First-principles data

Al2(Se2O5)(SeO3)2 (space group #7); HSE06; calculated bandgap energy 4.71 eV
Ca6Al7O16 (space group #220); r2SCAN; compression modulus 105 GPa
AuAmBr6 (space group #12); r2SCAN+rVV10; effective mass of holes in the b direction 6.5 m₀; m* of holes at 9° from the a-axis 22 m₀
AgAuH2F8 (space group #12); r2SCAN+rVV10; mean net atomic charge of Ag from Bader analysis 0.94 e; mean net atomic charge of Au from Bader analysis 2.15 e; mean net atomic charge of H from Bader analysis 0.75 e; mean net atomic charge of F from Bader analysis -0.57 e